Computed values

According to r²SCAN-D4//ωB97X-D3(BJ), the product complex of the gas-phase ligand exchange MoCp2Cl2 + Si2H6 → MoHCp2Cl + SiH3SiH2Cl (S = 0) (remark: not checked against measurements) has a H(298 K) − ΣH(free reactants, 298 K) of -61.5 kJ mol⁻¹.
According to PBEsol on rescaled r²SCAN geometries, brittle cleavage along a (10-10) sheet of Mn solutes occupying Al lattice sites in AlN [P63mc] (wurtzite phase, Mn areal density 1.62 nm⁻², i.e. 1 per 4 in-plane primitive cells, no net charge, cleavage between atomic layers separated by 1.79 Å, mixed Al/N termination on each side) (remark: not checked against measurements; may depend on the slab's thickness) has an E_seg per Mn atom (bulk → relaxed cleavage surface, negative values weaken cohesion) of -1.42 eV, a relaxed (W_sep − W_sep,pure)/W_sep,pure of -7.8 % and an energy per unit cross-sectional area to cleave into two relaxed surfaces of 4.32 J/m^2.
According to HSE06 ΔSCF on r²SCAN+rVV10 geometries, a surface O atom (bonded to Hf, and to Ta of the adsorbate; 0.1 Å below the adsorbate-free surface's top heavy atom) beside the adsorbed product of the step O-H* + TaCl5 → O-TaCl4* + HCl on amorphous HfO2 with 6.7 OH per nm² (coverage 0.84 per nm²) (remark: its lab check passed, but had no case like this; one small patch, and a learned potential made the glass; the product may have lower forms) has an O 1s core ionization energy (relative to the vacuum level of the surface with no adsorbate, calibrated using one experimental peak) of 535.15 eV and a binding energy offset of the oxygen 1s photoemission peak from the substrate's own peak of 0.81 eV.
According to DFT (r2SCAN), an O atom (bonded to 2 In and 2 Zn; to 1 In and 2 Zn without the defect; 3.02 Å from the defect) at interstitial H (charge -1; as a hydroxyl; nearest metals In at 2.2 Å, In at 2.5 Å, Zn at 2.5 Å, In at 2.9 Å and Zn at 3.2 Å) in amorphous InZnO_x (In/Zn = 2/1) (remark: not checked against measurements; a learned potential made the glass; it may ionize in a larger cell; metals trap two of the electrons, and in HSE06 such forms are almost never as stable as charge +1; without the cell's charged background, about 0.2 eV higher per unit of positive charge; with the core hole its sign may differ) has an initial-state O 1s binding energy relative to the average for oxygen in the defect-free film of 0.30 eV and a change in the atom's initial-state O 1s binding energy on introducing the defect of 0.28 eV.
At the LAK on r²SCAN geometries level, an O atom (bonded to 1 In and 2 Ga; to 1 In, 2 Ga and 1 Zn without the defect; 1.79 Å from the defect) at interstitial H (charge +1; as a hydroxyl; nearest metals Zn at 2.3 Å, Zn at 2.4 Å, Ga at 2.8 Å, Zn at 3.1 Å and Ga at 3.2 Å) in amorphous 1:1:2 indium-gallium-zinc oxide (remark: such values missed their lab check; a learned potential made the glass; the sign means little, as η is near 1) shows a C_Q (e²qQ/h) of ¹⁷O of -2.62 MHz.
At the DFT-PBEsol level, the band of the O-H stretch of hydrogen-bonded OH bonded to Si (the lower in wavenumber of 2 such; one mode per cell) at the reacting site after the step Ge-O-H* + Hf(NMe2)4 → Ge-O-Hf(NMe2)3* + HNMe2 (earlier: GeCl4 binds at O-H and loses Cl as HCl, then H2O replaces the grafted group's Cl with OH, releasing HCl (three times)) on α-cristobalite SiO2(101) with 4.9 single silanols per nm² (1.6 nm² cell) (remark: the product may have lower forms) shows an avg. bond length (stretching bonds) of 1.019 angstrom.
At the DFT (r2SCAN) level, an O atom (bonded to 4 In; 2.62 Å from the defect) at an O vacancy holding two H (charge 0; as two H on metals; the missing O was bonded to 2 In and 1 Zn; nearest metals Zn at 1.9 Å, In at 2.2 Å, In at 2.4 Å, Zn at 3.2 Å and In at 3.4 Å) in amorphous InZnO_x (In/Zn = 5/1) (remark: such values missed their lab check; a learned potential made the glass; the structure isn't a minimum in HSE06) shows a C_Q (e²qQ/h) of ¹⁷O of 3.19 MHz and an asymmetry parameter η of the electric field gradient tensor of 0.40.
At the r²SCAN+rVV10 level, Mg_3 on a bare (110)-oriented rutile TiO2 substrate (before reaction with the surface) (remark: this method missed its lab check; depends on the slab's thickness) shows an energy of the heaped or upright form relative to the flat-lying form of 1.03 eV.
At the hybrid DFT (HSE06) level, an Al–P defect pair (Al_Si–P_Si) in hafnon (HfSiO4) (charge -1, spin 1/2, about C1 symmetry, nucleus: Si with 4 O at 1.62 to 1.63 Å, 5.5 Å from the atom with the most spin) (remark: this charge is never the stable one; the isotropic part lacks core polarization) shows an isotropic ²⁹Si hyperfine parameter A_iso of -1.66 MHz and a ²⁹Si anisotropic hyperfine parameter b (with A∥ = a + 2b) of -0.21 MHz.
According to DFT (r2SCAN), an O atom (bonded to 3 In and 1 Ga; 3.55 Å from the defect) at interstitial H (charge +1; as a hydroxyl; nearest metals Ga at 2.3 Å, In at 2.6 Å, In at 2.8 Å, Ga at 3.1 Å and In at 3.2 Å) in amorphous 2:1:1 indium-gallium-zinc oxide (remark: not checked against measurements; a learned potential made the glass; includes a lasting rearrangement of the glass; without the cell's charged background, about 0.2 eV higher per unit of positive charge; with the core hole its sign may differ) has an initial-state O 1s binding energy relative to the average for oxygen in the defect-free film of 0.18 eV and a change in the atom's initial-state O 1s binding energy on introducing the defect of 0.06 eV.
At the LAK with a full core hole on r²SCAN geometries level, an O atom (neighbours Zn at 1.89 Å (which has 4 O), In at 2.04 Å (4 O), In at 2.20 Å (6 O)) in amorphous 2:3:1 indium-gallium-zinc oxide (defect-free, melt-quenched sample 3, broadened by 1 eV, energy scale aligned to the experimental peak of ZnO) (remark: not checked against measurements; a learned potential made the glass) shows an absolute height of the 1st of 3 peaks in the oxygen K-edge absorption spectrum of 0.80 Mb, a X-ray absorption cross-section σ at the 2nd of 3 O K-edge peaks of 0.58 Mb and a peak absorption cross section σ_peak at the oxygen K edge (3rd peak out of 3) of 0.62 Mb.
According to transition-state theory on PBEsol with r²SCAN+rVV10's prefactor, the isolated Cr adatom on Ag(111) at an A step (square microfacet) (remark: the same calculation in r2SCAN+rVV10 missed its lab check on barriers; only a scale, as the barrier is under 3 kT) has a terrace site-to-site jump frequency per path at 25 °C of 1.8e+11 s⁻¹, a terrace site-to-site jump frequency per path at 100 °C of 2.7e+11 s⁻¹, a terrace site-to-site jump frequency per path at 250 °C of 4.5e+11 s⁻¹ and a terrace site-to-site jump frequency per path at 400 °C of 5.9e+11 s⁻¹.
According to PBEsol on HSE06 geometries, a Si dangling bond (backed by two O and one Si) with added NH2 (charge 0; 1.7 Å into the amorphous SiO2 from the interface; nearest its centre are N at 0.3 Å, H at 1.1 Å and H at 1.1 Å) in a stack of SiO2 on Si(110) (remark: atoms' shifts narrowly missed their lab check; one small model of the interface) has an initial-state O 1s XPS shift produced by the defect at a single atomic site 3.1 Å from its center of 0.17 eV, an initial-state Si 2p XPS shift produced by the defect at a single atomic site 3.2 Å from its center of 0.03 eV, an initial-state O 1s XPS shift produced by the defect at a single atomic site 3.2 Å from its center of 0.03 eV, an initial-state O 1s XPS shift produced by the defect at a single atomic site 3.3 Å from its center of -0.11 eV, an initial-state Si 2p XPS shift produced by the defect at a single atomic site 3.4 Å from its center of 0.07 eV and an initial-state Si 2p XPS shift produced by the defect at a single atomic site 3.5 Å from its center of 0.06 eV.
According to DFT-PBEsol, SnGeSSe in SnS-type monolayer form, Ge and S up, Sn and Se down (relaxed from a polar start) (remark: not checked against measurements) has a VB edge position relative to E_vac on the upper side of -4.760 eV and a conduction-band minimum (CBM) measured from the upper-surface vacuum level of -3.907 eV.
At the DD-RSH-CAM level, Nb on the Ti site in rhombohedral TiBaO3 (remark: a further charge may be stable; this method missed its lab check) shows a highest stable charge state of 1 e and a lowest stable charge state q of 0.00 e.
According to transition-state theory with Eckart tunneling on CCSD(T)//ωB97X-D3(BJ), the gas-phase protolysis TaF3I2 + HI → TaF2I3 + HF (remark: the same calculation in ωB97M-V missed its lab check on rates; its basis overbinds saddles with such heavy atoms, so the barrier is probably too low) has a log₁₀ of the rate coefficient in cm³ molecule⁻¹ s⁻¹ at 100 °C in the high-pressure limit of -18.9, a log₁₀ of the rate coefficient in cm³ molecule⁻¹ s⁻¹ at 200 °C in the high-pressure limit of -17.9, a log₁₀ of the rate coefficient in cm³ molecule⁻¹ s⁻¹ at 300 °C in the high-pressure limit of -17.2 and a log₁₀ of the rate coefficient in cm³ molecule⁻¹ s⁻¹ at 400 °C in the high-pressure limit of -16.7.